Within optB88-vdW//rev-vdW-DF2, the reaction Ir(MeCp)(cod)* + O* → Ir(cyclo[C(CH2)CHCHCHCH])(cod)* + OH* on Ir(211) precovered with 7.7 O per nm² (1.82 nm² cell, cod: 1,5-cyclooctadiene) (remark: the same calculation in rev-vdW-DF2 missed its lab check on clean surfaces' barriers; it binds differently on the clean surface; the clean surface's cell may differ in width) is found to have a coverage-induced shift of the transition-state energy from its clean-surface value, both relative to the gas phase of 2.54 eV.
acac loss from adsorbed Ru(acac)2(CO)2, giving Ru(acac)(CO)2* and acac*, over Ru(10-15) at a precoverage of 4.1 CH3 per nm² (1.69 nm² cell, acac: acetylacetonate) was studied in RPBE//rev-vdW-DF2 (remark: the clean surface was searched harder than the layer; DFT didn't follow the whole path; the clean surface's value is doubtful), where its coverage-induced shift of the transition-state energy from its clean-surface value, both relative to the gas phase equals 2.51 eV.
Within rev-vdW-DF2, the reaction Rh(C2H4)2(Cp)* → Rh(cyclo[CCHCHCHCH])(C2H4)2* + H* on Rh(211) precovered with 7.9 NH per nm² (1.78 nm² cell) (remark: this method missed its lab check on clean surfaces' barriers; the clean surface was searched harder than the layer; it binds differently on the clean surface; the clean surface's value is doubtful) is found to have a coverage-induced shift of the transition-state energy from its clean-surface value, both relative to the gas phase of 2.59 eV.
Within RPBE//rev-vdW-DF2, the decomposition of adsorbed MoOBr to adsorbed MoBr and adsorbed O on silicon-terminated Mo3Si(110) with 17.7 preadsorbed silicon atoms per square nanometer (1.35 nm² surface supercell) (remark: the saddle has no imaginary mode on a rigid slab; the search may have missed a lower arrangement of the layer) is found to have a coverage-induced shift of the transition-state energy from its clean-surface value, both relative to the gas phase of -0.40 eV.
the reaction CH3CH(CH3)OH* → CH3CH(CH3)O* + H* on Mo(110) precovered with 1.7 C6H6 per nm² (1.75 nm² cell) was studied in rev-vdW-DF2 (remark: this method missed its lab check on clean surfaces' barriers; the clean surface's cell may differ in width), where its coverage-induced shift of the transition-state energy from its clean-surface value, both relative to the gas phase equals 0.08 eV.
the reaction Si2Cl6* → SiCl2SiCl3* + Cl* on Co/Si-terminated CoSi(100) precovered with 1.3 iPr-amd per nm² (1.56 nm² cell, iPr-amd: N,N'-diisopropylacetamidinate) was studied in rev-vdW-DF2 (remark: this method missed its lab check on clean surfaces' barriers; the clean surface's cell may differ in width), where its coverage-induced shift of the transition-state energy from its clean-surface value, both relative to the gas phase equals 0.31 eV.
the reaction Ni(iPr-amd)2* → Ni(CH3CH(CH3)NC(CH3)NC(CH3)CH3)(iPr-amd)* + H* on Al/Ni-terminated NiAl(110) precovered with 3.0 C2H5 per nm² (1.64 nm² cell, iPr-amd: N,N'-diisopropylacetamidinate) was studied in optB88-vdW//rev-vdW-DF2 (remark: the same calculation in rev-vdW-DF2 missed its lab check on clean surfaces' barriers; the clean surface was searched harder than the layer; it binds differently on the clean surface), where its coverage-induced shift of the transition-state energy from its clean-surface value, both relative to the gas phase equals 0.47 eV.